Calculated properties

[DFT (r2SCAN)] Mo at the Σ5 (210)[001] symmetric tilt grain boundary in fcc Rh, substituting for Rh 1.2 Å from the boundary plane, one solute atom per 0.81 nm² (remark: this method missed its lab check): segregation energy relative to a substitutional site in bulk Rh (negative = favorable segregation) = -0.07 eV